With DFT (r2SCAN), we obtain for the (001) surface of TlPO3 [P-421c] an ionization energy of 6.6 eV.

Calculations on Gd5Ti2TaO14 [P1, No. 1] with DFT (r2SCAN) yield a volume of 13 Å³/atom.

With r2SCAN+U, we obtain for Ni3B7O13I [R3c, No. 161] a shear modulus of 107 GPa and a Young's modulus of 259 GPa.

Calculations on NbS4 [P-1, No. 2] (spin polarization neglected) with vdW-DF3-opt2 yield a volume of 21 Å³/atom.

Calculations on Y2HfGeTe6 [C2/m, No. 12] with r2SCAN+rVV10 yield a net magnetic moment of 0.0 μB/atom.

Calculations on YInTe3 [Fddd, No. 70] with DFT (r2SCAN) yield a calculated band gap of 0.7 eV.

With DFT-PBEsol, we obtain for the (201) face of Nb6AlSn [Pm-3, No. 200] a surface energy of 2.2 J/m2.

Calculations on In3Se4 [Fd-3m] with DFT (r2SCAN) yield a net magnetic moment of 0.0 μB/atom.

Calculations on hafnium nitride [P63/mmc, No. 194] with DFT (r2SCAN) yield a least plasma energy over polarisations of 2.10 eV, a ratio of the second-greatest to the greatest of the three principal plasma energies of 0.64, a share of sunlight that a flat surface absorbs of 41 %, a transmittance of daylight through a film 10 nm thick of 23 %, a plasmonic quality −ε1/ε2 at 633 nm of 0.26 and a reflectance at 633 nm of 70 %.

With Boltzmann equation in r2SCAN, we obtain for ordered Ga0.75Al1.25O3 [R3, No. 146] (temperature: 300) a mean lattice thermal conductivity at 300 K by the Boltzmann equation in r2SCAN of 13.89 W/(m K), a lattice thermal conductivity in r2SCAN at 300 K in the worst direction of 12.9 W/(m K), a ratio of the best direction's lattice thermal conductivity to the worst's at 300 K by the Boltzmann equation in r2SCAN of 1.23, a mean width of the phonons, as a share of their frequency, at 300 K by the Boltzmann equation in r2SCAN of 1.15 % and a share of the lattice thermal conductivity that is tunnelling between modes at 300 K by the Boltzmann equation in r2SCAN of 5.28 %.

With DFT (r2SCAN), we obtain for AcCd2Zn2 [I4/mmm, No. 139] a shear modulus of 24.1 GPa and a Young's modulus of 64 GPa.

Calculations on NaLiMgSiS4 [Pc, No. 7] (temperature: 300) with hybrid DFT (HSE06) yield a lattice thermal conductivity along c at 300 K by the Boltzmann equation in HSE06 of 3.85 W/(m K).